ordered Zn2Sn0.5Si0.5O4 (I-4) (biaxially strained by -0.5% in the (110) plane) was studied in rigid-ion Morse (force field) (remark: without LO-TO splitting), where its highest Γ-point phonon frequency equals 850 cm⁻¹.
Within PET-OMAD-S (machine-learned potential), ordered Hg0.5Cd0.5S0.5Te0.5 (P3m1) (+0.75% uniaxial strain parallel to [11-20]) (remark: without LO-TO splitting) is found to have a highest Γ-point phonon frequency of 237 cm⁻¹.